First-principles data

According to r2SCAN+U, BaMoF5 (C2/c) (remark: without LO-TO splitting) has a highest-frequency Γ mode without LO–TO splitting of 557 1/cm.
According to HSE06 + spin-orbit coupling, conduction electrons in Ba4O3F2 (C2/m) has a Seebeck coefficient S at T = 900 K and doping concentration 1e+18 cm⁻³ of -644 μV K⁻¹, a Seebeck coefficient S at T = 900 K and doping concentration 1e+19 cm⁻³ of -447 μV K⁻¹, a Seebeck coefficient S at T = 900 K and doping concentration 1e+20 cm⁻³ of -254 μV K⁻¹ and a Seebeck coefficient S at T = 900 K and doping concentration 1e+21 cm⁻³ of -81 μV K⁻¹.
According to HSE06 + spin-orbit coupling, conduction electrons in CsLaS2 (R-3m) has a (PF/τ)_max (300 K) of 11 ×10¹⁰ W/(m K² s), a (PF/τ)_max (600 K) of 30 ×10¹⁰ W/(m K² s) and a (PF/τ)_max (900 K) of 54 ×10¹⁰ W/(m K² s).
At the r2SCAN level, NaCrSe2 (R-3m) (at T = 300 K) shows an a-axis phonon thermal conductivity κ_ph of 9.2 W/m·K, a κ_lat (b axis) of 9.2 W/m·K and a κ_lat (c axis) of 3.1 W/m·K.
At the r2SCAN+rVV10 level, Ag3NbS4 (P-43m) (at T = 300 K) shows a frequency at 50% cumulative lattice thermal conductivity of 22 1/cm and a frequency at 90% cumulative lattice thermal conductivity of 45 1/cm.
At the HSE06 + spin-orbit coupling level, holes in the valence band of Ca2PN3 (Cmce) shows a Seebeck coefficient S at T = 300 K and doping concentration 1e+18 cm⁻³ of 579 μV K⁻¹, a Seebeck coefficient S at T = 300 K and doping concentration 1e+19 cm⁻³ of 382 μV K⁻¹, a Seebeck coefficient S at T = 300 K and doping concentration 1e+20 cm⁻³ of 189 μV K⁻¹ and a Seebeck coefficient S at T = 300 K and doping concentration 1e+21 cm⁻³ of 47 μV K⁻¹.
According to r2SCAN + spin-orbit coupling, conduction electrons in WTeO6 (R-3) has a (PF/τ)_max (300 K) of 10 ×10¹⁰ W/(m K² s), a (PF/τ)_max (600 K) of 27 ×10¹⁰ W/(m K² s) and a (PF/τ)_max (900 K) of 46 ×10¹⁰ W/(m K² s).
At the r2SCAN level, ScIn2S4 (Imma) (at T = 300 K) (remark: metallic, and in good metals electrons carry most of the heat; the lattice part leaves out scattering by electrons, so may be too high) shows a Wiedemann–Franz estimate of κ_e at T = 300 K of 4.5 W/m·K, an a-axis phonon thermal conductivity κ_ph of 1.8 W/m·K, a κ_lat (b axis) of 1.4 W/m·K and a κ_lat (c axis) of 1.5 W/m·K.
At the r2SCAN level, CaAlAsO (P63mc) shows a NLO coefficient d_powder of 3.47 pm/V, a d_max for E(2ω) ∥ E(ω) of 4.14 pm/V and a nonlinear optical Miller delta δ_M of 0.031 pm/V.
According to r2SCAN+rVV10, GdUH2I4 (P-6m2) (at T = 300 K) has a median group velocity of heat-carrying phonons along the direction of lowest thermal conductivity of 1.3 km s⁻¹ and a median relaxation time of heat-carrying phonons along the lowest-κ direction of 88 ps.
At the r2SCAN+rVV10 level, K2Te (Fm-3m) shows an average self-force constant of K of 26 N/m and an average self-force constant of Te of 43 N/m.
At the r2SCAN+rVV10 level, K4CuAgAs2 (C2/m) (at T = 300 K) shows a cutoff frequency for 50% of the phonon heat transport in 100 nm grains of 42 1/cm and a cutoff frequency for 90% of the phonon heat transport in 100 nm grains of 111 1/cm.
At the r2SCAN+U level, ZnCo(PO4)(OH) (P-1) shows a square root of the per-axis mean-square displacement (MSD) of Zn at 298 K of 0.100 Å, a square root of the per-axis mean-square displacement (MSD) of Co at 298 K of 0.087 Å, a square root of the per-axis mean-square displacement (MSD) of H at 298 K of 0.162 Å, a square root of the per-axis mean-square displacement (MSD) of P at 298 K of 0.078 Å and a square root of the per-axis mean-square displacement (MSD) of O at 298 K of 0.102 Å.
According to HSE06 + spin-orbit coupling, holes in KHC3O2 (P21/c) (remark: The holes are so heavy that they may hop rather than move in bands, which the calculation assumes) has a Seebeck coefficient S at T = 300 K and doping concentration 1e+18 cm⁻³ of 813 μV K⁻¹, a Seebeck coefficient S at T = 300 K and doping concentration 1e+19 cm⁻³ of 614 μV K⁻¹, a Seebeck coefficient S at T = 300 K and doping concentration 1e+20 cm⁻³ of 416 μV K⁻¹ and a Seebeck coefficient S at T = 300 K and doping concentration 1e+21 cm⁻³ of 215 μV K⁻¹.
According to r2SCAN, CrBON (Pmc21) (at T = 300 K) has a median mean free path of heat carriers of 24 nm, a thermal-conductivity-weighted median phonon group velocity of 4.4 km s⁻¹ and a κ-weighted median phonon relaxation time of 5.3 ps.
According to r2SCAN+rVV10, RhTeCl (C2/m) has a specific heat at constant volume at 298 K of 0.265 J g⁻¹ K⁻¹.